Simulation summary

PBEsol predicts that a tetragonal AlGa4P4As(100) slab (space group I-4m2, no. 119) (7.8 Å film) has an ionisation energy of 5.3 eV.
HSE06+D3 predicts that a nanosheet of rhombohedral ZnYPS (space group R-3m, no. 166) (2 layers) has an ionisation energy of 6.7 eV.